Simulation summary

Au diffusion along the Ir(111)/O-terminated α-quartz SiO2(0001) coincidence interface, matched at 13:4 surface cells, rotated by 13.9°, SiO2 strained by -0.4% and -0.4% by RPBE (remark: the same calculation in r2SCAN missed its lab check; an idealized interface; may depend on the cell's width) → migration barrier of the Au interstitial or interstitialcy (along [-101]) 1.26 eV, migration barrier of the Au interstitial or interstitialcy (along [1-21]) 1.26 eV